Si, arsenic substitutional complexed with an interstitial nitrogen atom (As_{Si}–N_{i}), charge +1, spin 1/2, about C1 symmetry, nucleus: Si with 4 Si at 2.33 to 2.36 Å, 3.72 Å from the atom with the most spin, the higher in isotropic coupling's size of 2 such | HSE06 (remark: this charge is never the stable one; the isotropic part lacks core polarization) | ²⁹Si principal hyperfine coupling constant (smallest in magnitude) -21.5 MHz | ²⁹Si principal hyperfine coupling constant (intermediate in magnitude) -22.3 MHz | largest-magnitude principal value of the ²⁹Si hyperfine tensor -32.5 MHz